DFT results

Q: What does DFT-PBEsol give for Mg$_{3}$Y$_{3}$ZnSi$_{2}$ in P$\bar{6}$2m?
A: The ΔE$_{f}$ is -0.55 eV atom⁻¹.